Simulation summary

We ran ωB97M-V//r²SCAN+rVV10 on the reaction Hf* + 4 F* + 3 HNMe2(g) → Hf vacancy + HfF(NMe2)3(g) + 3 HF(g) at a top Hf atom (originally bonded to already come out onto the surface, 6.3 Å from its site, and has 6 F) on fluorinated monoclinic HfO$_2$($\bar{1}$11) surface at a F coverage of 18.3 nm⁻² (reconstructed surface, 1.31 nm² cell) (remark: r2SCAN+rVV10 missed its lab check on which materials etch; the surface has many rebuilt forms, and lower ones may exist; the surface is metastable, as it has a lower form) and found that its overall reaction energy per removed atom is 6.38 eV.
When the reaction Zn* + 2 F* + HI(g) → Zn vacancy + ZnFI(g) + HF(g) at a top Zn atom (originally bonded to 5 F) on (110) facet of ZnF$_2$ (1.65 nm² slab cell) is calculated with rev-vdW-DF2//r²SCAN+rVV10 (remark: r2SCAN+rVV10 missed its lab check on which materials etch), the overall reaction energy per removed atom is 2.22 eV.
We ran RPBE//r²SCAN+rVV10 on the reaction Zn* + 2 HCl(g) + N2H4(g) → Zn vacancy holding 2 H + ZnCl2(N2H4)(g) at a top Zn atom (originally bonded to 3 O) on bare wurtzite ZnO(10-10) (1.34 nm² cell) (remark: not checked against measurements) and found that its overall reaction energy per removed atom is -2.27 eV.
When the reaction Hf* + 4 Cl* + 2 CH3SH(g) → Hf vacancy + HfCl2(SCH3)2(g) + 2 HCl(g) at a top Hf atom (originally bonded to 4 O and 3 Cl) on Cl-covered monoclinic HfO$_2$($\bar{1}$11), 9.2 Cl atoms/nm² (1.31 nm² slab cell) is calculated with r²SCAN+rVV10 (remark: this method missed its lab check on which materials etch; includes the strain of a crowded layer; may include a rearrangement of the surface), the overall reaction energy per removed atom is 2.87 eV.
When the reaction La* + 3 Cl* + THF(g) → La vacancy + LaCl3(THF)(g) at a top La atom (originally bonded to 8 Cl) on LaCl3(10-10) (1.96 nm² cell) is calculated with ωB97M-V//r²SCAN+rVV10 (remark: not checked against measurements), the overall reaction energy per removed atom is 4.04 eV.
When the etch reaction CoCl2(s) + 2 NMe3(g) → CoCl2(NMe3)2(g) of CoCl$_2$ bulk in R-3m is calculated with r²SCAN+rVV10, the overall reaction energy per removed atom is -0.46 eV.
When the reaction Hf* + 4 F* + 2 SiBr4(g) → HfF2Br2(g) + 2 SiFBr3(g) at the added Hf atom (originally bonded to 6 F) on HfF$_4$(100) with one added HfF$_4$ unit (1.52 nm² slab cell) is calculated with HSE06-D3(BJ)//r²SCAN+rVV10 (remark: r2SCAN+rVV10 missed its lab check on which materials etch), the overall reaction energy per removed atom is 1.10 eV.
We ran HSE06-D3(BJ)//r²SCAN+rVV10 on the reaction Al* + 3 F* + 2 SiBr4(g) → Al vacancy + AlFBr2(g) + 2 SiFBr3(g) at a top Al atom (originally bonded to 4 F and 2 O) on amorphous AlOF (a-AlOF) (reconstructed surface, 1.39 nm² cell) (remark: r2SCAN+rVV10 missed its lab check on which materials etch; one site of one small amorphous model) and found that its overall reaction energy per removed atom is 4.74 eV.